cubic perovskite CdRbF3, Ag on the Cd site, substituted fraction x = 1/7 / HSE06 (remark: doubtful: it includes the strain energy of another functional's geometry) / substitution energy 3.68 eV
EuBa2SbO6 [Fm-3m], Cs on the Ba site, substituted fraction x = 1/8 / MACE-MPA-0 (machine-learned potential) / substitution energy 3.98 eV
Ba2IrO4 [I4/mmm], Si substituting for O (next to 1 Ir), 1 in 20 / PBEsol / substitution energy 6.30 eV
Bi2Sr4Sb [I-42d], Sn on the Sb site, substituted fraction x = 1/4 / r²SCAN+SOC / substitution energy 1.65 eV
alpha-V2O5 [Pmmn], Pb on the vanadium site, substituted fraction x = 1/8 / PBEsol / substitution energy 7.87 eV
ordered Ge0.75Si0.25 [R3m], Pb on the Ge site (site 4 of 12), substituted fraction x = 1/36 / PBEsol (remark: doubtful: it relaxed to a cell whose proportions differ from the given one's by over 8%) / substitution energy 1.02 eV
α-PbO2-type GeO2, Na on the Ge site, substituted fraction x = 1/16 / PET-OMat-S (machine-learned potential) / substitution energy 6.10 eV
zircon VScO4, Nb on the vanadium site, substituted fraction x = 1/6 / r²SCAN+SOC (remark: doubtful: it includes the strain energy of another functional's geometry) / substitution energy -0.15 eV
W3TaSe6Te2 [P-6m2], Fe on the W site (next to 3 Se and 3 Te), substituted fraction x = 1/9 / rVV10 / substitution energy 1.37 eV
NiO [R-3m], Sc on the Ni site, substituted fraction x = 1/14 / PBEsol / substitution energy -5.81 eV
Nb2O5 [P-1], Ru on the Nb site, substituted fraction x = 1/8 / HSE06 / substitution energy 7.31 eV
GaAs [P42/mnm], Ge substituting for As, 1 in 16 / PBEsol / substitution energy 1.12 eV